{"compound": "the reaction SiH3CH3* → SiH2CH3* + H* on Ni/Si-terminated NiSi(111) precovered with 5.2 CH3 per nm²", "system": "1.16 nm² cell", "method": "rev-vdW-DF2", "remark": "DFT didn't follow the whole path", "length of the breaking Si-H bond in the transition state [angstrom]": 1.66, "magnitude of the imaginary vibrational wavenumber at the saddle point, slab kept rigid [cm^-1]": 48, "transition-state net Bader charge of the adsorbate [e]": 0.04, "ZPE correction to the forward barrier [eV]": -0.01}
{"compound": "SiH2N(CH3)2* → SiHN(CH3)2* + H* on Co/Si-terminated CoSi2(110)", "method": "rev-vdW-DF2", "length of the breaking Si-H bond in the transition state [angstrom]": 2.18, "magnitude of the imaginary vibrational wavenumber at the saddle point, slab kept rigid [cm^-1]": 405, "transition-state net Bader charge of the adsorbate [e]": 0.20}